{"formula": "As4Ni2Sr3", "sg": "C2/m", "xc": "r²SCAN", "resistivity–mean free path product along the worst axis [×10⁻¹⁶ Ω m²]": 75.1}
{"formula": "Ga4NiRu3", "sg": "Pmmm", "xc": "r²SCAN", "resistivity–mean free path product along the worst axis [×10⁻¹⁶ Ω m²]": 16.1}
{"formula": "Y6Pt5Au", "sg": "Cmmm", "xc": "r²SCAN", "resistivity–mean free path product along the worst axis [×10⁻¹⁶ Ω m²]": 10.7}
{"formula": "CNiTa3", "sg": "Cmcm", "xc": "r²SCAN", "resistivity–mean free path product along the worst axis [×10⁻¹⁶ Ω m²]": 21.1}
{"formula": "O6RhTeZn", "sg": "P-31c", "xc": "r²SCAN", "resistivity–mean free path product along the worst axis [×10⁻¹⁶ Ω m²]": 54.8, "degree of transport spin polarisation [%]": -100}
{"formula": "AgAu5Sn6", "sg": "C2/m", "xc": "r²SCAN", "resistivity–mean free path product along the worst axis [×10⁻¹⁶ Ω m²]": 11.3}
{"formula": "Br8KRuTl2", "sg": "P2/m", "xc": "r²SCAN+rVV10", "resistivity–mean free path product along the worst axis [×10⁻¹⁶ Ω m²]": 66.7}
{"formula": "Fe2Ir4Rh3", "sg": "C2/m", "xc": "r²SCAN", "resistivity–mean free path product along the worst axis [×10⁻¹⁶ Ω m²]": 21.4}
{"formula": "Al3LaY", "sg": "Cmcm", "xc": "r²SCAN", "resistivity–mean free path product along the worst axis [×10⁻¹⁶ Ω m²]": 58.2}
{"formula": "B2DyNi2", "sg": "C2/c", "xc": "r²SCAN", "resistivity–mean free path product along the worst axis [×10⁻¹⁶ Ω m²]": 24.6}
{"formula": "Au2Zn9Zr3", "sg": "Immm", "xc": "r²SCAN", "resistivity–mean free path product along the worst axis [×10⁻¹⁶ Ω m²]": 25.8}
{"formula": "AlGeSc", "sg": "Cmcm", "xc": "r²SCAN", "resistivity–mean free path product along the worst axis [×10⁻¹⁶ Ω m²]": 25.3}
{"formula": "In9MgSc2", "sg": "P4/mmm", "xc": "r²SCAN", "resistivity–mean free path product along the worst axis [×10⁻¹⁶ Ω m²]": 12.5}
{"formula": "Hf4Zr2Ga3N3", "sg": "C2/c", "xc": "r²SCAN", "resistivity–mean free path product along the worst axis [×10⁻¹⁶ Ω m²]": 23.9}
{"formula": "Co5Sc4Zr", "sg": "P4/mmm", "xc": "r²SCAN", "resistivity–mean free path product along the worst axis [×10⁻¹⁶ Ω m²]": 20.1, "degree of transport spin polarisation [%]": 47}
{"formula": "Au2CuZn8", "sg": "C2/m", "xc": "r²SCAN", "resistivity–mean free path product along the worst axis [×10⁻¹⁶ Ω m²]": 13.7}
{"formula": "BaBi2Zr2", "sg": "I4/mmm", "xc": "r²SCAN+rVV10", "resistivity–mean free path product along the worst axis [×10⁻¹⁶ Ω m²]": 64.1}
{"formula": "Pt2Sb3Sr3", "sg": "Cmcm", "xc": "r²SCAN+rVV10", "resistivity–mean free path product along the worst axis [×10⁻¹⁶ Ω m²]": 55.3}
{"formula": "CeNaPu2S4", "sg": "P2/m", "xc": "r²SCAN", "resistivity–mean free path product along the worst axis [×10⁻¹⁶ Ω m²]": 326, "degree of transport spin polarisation [%]": 46}
{"formula": "CaCu4Sr", "sg": "Immm", "xc": "r²SCAN", "resistivity–mean free path product along the worst axis [×10⁻¹⁶ Ω m²]": 19.7}
{"formula": "α-VIr", "sg": "Cmmm", "xc": "r²SCAN", "resistivity–mean free path product along the worst axis [×10⁻¹⁶ Ω m²]": 25.7}
{"formula": "SrPdSn", "sg": "P21/c", "xc": "r²SCAN", "resistivity–mean free path product along the worst axis [×10⁻¹⁶ Ω m²]": 76.1}
{"formula": "Hf5NiSn3", "sg": "P63/mcm", "xc": "r²SCAN", "resistivity–mean free path product along the worst axis [×10⁻¹⁶ Ω m²]": 28.3}
{"formula": "CuIr5Ti6", "sg": "Immm", "xc": "r²SCAN", "resistivity–mean free path product along the worst axis [×10⁻¹⁶ Ω m²]": 14.6}
{"formula": "Nb3S2Se4", "sg": "P3m1", "xc": "r²SCAN+rVV10", "resistivity–mean free path product along the worst axis [×10⁻¹⁶ Ω m²]": 130, "degree of transport spin polarisation [%]": 32}
{"formula": "Nb2Pd3Ru3", "sg": "Pmmm", "xc": "r²SCAN", "resistivity–mean free path product along the worst axis [×10⁻¹⁶ Ω m²]": 17.8}
{"formula": "CuIn4Pd", "sg": "P4/mmm", "xc": "r²SCAN", "resistivity–mean free path product along the worst axis [×10⁻¹⁶ Ω m²]": 12.4}
{"formula": "BCrNi", "sg": "C2/m", "xc": "r²SCAN", "resistivity–mean free path product along the worst axis [×10⁻¹⁶ Ω m²]": 41.1}
{"formula": "Co2TiZr", "sg": "P4/mmm", "xc": "r²SCAN", "resistivity–mean free path product along the worst axis [×10⁻¹⁶ Ω m²]": 14.5, "degree of transport spin polarisation [%]": 41}
{"formula": "Al3HfNiRh2Ti2", "sg": "Amm2", "xc": "r²SCAN", "resistivity–mean free path product along the worst axis [×10⁻¹⁶ Ω m²]": 177}
{"formula": "NiSn3Y3", "sg": "C2/m", "xc": "r²SCAN", "resistivity–mean free path product along the worst axis [×10⁻¹⁶ Ω m²]": 39.1}
{"formula": "CeCs3Pa3Se8", "sg": "R-3m", "xc": "r²SCAN+rVV10", "resistivity–mean free path product along the worst axis [×10⁻¹⁶ Ω m²]": 165, "degree of transport spin polarisation [%]": 100}